| Formula | Symmetry | System | Functional | Remark | Result |
|---|---|---|---|---|---|
| D024 ZrPd3 | P63/mmc | r2SCAN structure | PBEsol | - | (ρ₀λ)_a, constant mean free path 44.4 ×10⁻¹⁶ Ω m²; product of bulk resistivity and electron mean free path for current along c, with constant mean free path 25.5 ×10⁻¹⁶ Ω m²; ρλ product (constant mean free path, from the direction-averaged conductivity) 35.6 ×10⁻¹⁶ Ω m² |
| layered hexagonal (held flat) AlN with Mg on 8.33% of the cation sites and Hf on 8.33% of the cation sites | - | stress-free, one quasi-random Al40Mg4Hf4N48 cell | r2SCAN | not checked against measurements | unit-cell dimension a 3.350 angstrom; lattice parameter c 4.230 angstrom |
| Ge-I | - | germanium vacancy, net spin 0 μB at charge 0 and 1 μB at charge -1 | HSE06 | the spin is unsure; the carrier changes its orbital on the way; from an extrapolated curve; such barriers missed their lab check, and real ones can be far lower | classical electron capture barrier at charge 0 from the configuration coordinate diagram 1.20 eV; classical barrier for hole capture at charge state -1 (configuration-coordinate diagram) 0.32 eV |
| a-In-Ga-Zn-O (In:Ga:Zn = 1:4:1) containing an O_i defect | - | at a site where it rests at charge 0 as a peroxide ion, with O bonded to Ga at 1.89 Å, In at 2.11 Å, and O bonded to Ga at 1.94 Å, Zn at 2.10 Å | r2SCAN | a learned potential made the glass; not checked against measurements, and a related check on crystals missed; a single hole may be bound too weakly; one site in one model | (0/-) thermodynamic transition level below the conduction band edge 1.20 eV; (-/2-) thermodynamic transition level below the conduction band edge 1.13 eV; (0/-) thermodynamic transition level above the valence band edge 0.63 eV; (-/2-) thermodynamic transition level above the valence band edge 0.69 eV |
| Mo(110) slab with a PF3 adsorbate layer | - | 1.12 nm² cell | r2SCAN+rVV10//rev-vdW-DF2 | - | mean energy of adsorption per adsorbed species at 0.9 nm⁻² (more negative = stronger binding, zero = unbound) -1.88 eV; mean energy of adsorption per adsorbed species at 1.8 nm⁻² (more negative = stronger binding, zero = unbound) -1.89 eV; mean energy of adsorption per adsorbed species at 2.7 nm⁻² (more negative = stronger binding, zero = unbound) -1.92 eV; mean energy of adsorption per adsorbed species at 3.6 nm⁻² (more negative = stronger binding, zero = unbound) -1.95 eV; mean energy of adsorption per adsorbed species at 4.5 nm⁻² (more negative = stronger binding, zero = unbound) -1.94 eV; mean energy of adsorption per adsorbed species at 5.3 nm⁻² (more negative = stronger binding, zero = unbound) -1.85 eV |
| the gas-phase reaction MnCl2 → MnCl + Cl | - | - | CCSD(T)//PBE0-D3(BJ) | - | DH_298 (bond dissociation enthalpy) 432.7 kJ/mol |
| clean Ir(111) | - | surface Ir atom (bonded to 9 Ir, and to Si of the adsorbate; level with the adsorbate-free surface's top heavy atom; one of 2 alike) beside reacted SiBr4 (split into Br2Si (on Ir) and 2 × Br (on Ir)), coverage 0.98 per nm² | PBEsol ΔSCF on r2SCAN+rVV10 geometries | its lab check passed, but had no case like this; other products may be lower | Ir 4f7/2 BE (vs. E_F, one-point calibration to experiment) 60.41 eV; Ir 4f7/2 BE shift from the substrate signal -0.39 eV |
| gaseous SiHClI | - | name: chloroiodosilyl radical | ωB97M-V//ωB97X-D3(BJ) | - | silicon 3p content of the orbital vacated by vertical electron removal 43 %; iodine 5p content of the orbital vacated by vertical electron removal 21 %; silicon 3s content of the orbital vacated by vertical electron removal 16 %; chlorine 3p content of the orbital vacated by vertical electron removal 11 %; hydrogen 1s content of the orbital vacated by vertical electron removal 5 %; hole-orbital RMS radius (vertical ionisation) 2.0 angstrom |
| TiO2 (rutile, 12 f.u.) with Sc-for-Ti substitution (×3) and interstitial Sc (×1) | - | lowest arrangement found, stress-free, space group P1, the ideal rutile cell's axes a ≤ b | LDA | the same calculation in PBEsol on the r2SCAN+rVV10 structure missed its lab check; the rutile cell can't hold a distortion that may lower it | ion-clamped dielectric constant in the a direction 5.85; ε_∞ along b 6.21; cc component of the high-frequency dielectric tensor ε_∞ 6.73 |
| the aqueous cleavage of the Si-H bond of Si(BH3⁻)(SiH3)(OH)-H (a cluster model of silicon with boron) by OH⁻ | - | 3 further explicit waters, etchant at 1 mol/L, associative path | ωB97M-V/SMD//B3LYP-D4 | this method missed its lab check; continuum solvation is poor at so high a charge | in vacuo electronic energy contribution to the free energy of activation at 25 °C 246.1 kJ/mol; continuum solvation contribution to ΔG‡ at 25 °C -233.5 kJ/mol; ZPE contribution to ΔG‡ at 25 °C 6.8 kJ/mol; ΔH_therm contribution to ΔG‡(25 °C) -3.5 kJ/mol; entropy term (-TΔS) of the free energy barrier at 25 °C 60.1 kJ/mol |
| CH2CCCHCHCH(ads) on Rh(211) | - | - | rev-vdW-DF2 | - | net atoms-in-molecules (AIM) charge of the adsorbate -0.66 e; adsorption-induced work function shift Δφ for a surface area of 1.07 nm² per adsorbate -0.58 eV; highest harmonic wavenumber of the adsorbate 3076 1/cm |
| β-N4Si3 | #176 | complex formed by a magnesium-for-silicon substitution and the nitrogen vacancy, charge 0, spin 1/2, on the N site with 3 Si at a mean 1.73 Å, about Cs symmetry, nucleus: N with 3 Si at 1.69 to 1.76 Å, 3.76 Å from the atom with the most spin, mean of 2 alike | HSE06 | this charge is never the stable one | smallest-magnitude principal value of the ¹⁴N hyperfine tensor 4.20 MHz; ¹⁴N principal hyperfine coupling constant (middle by magnitude) 4.28 MHz; ¹⁴N HFC tensor principal value of greatest magnitude 9.32 MHz; core polarisation term of the ¹⁴N isotropic HFCC -1.45 MHz |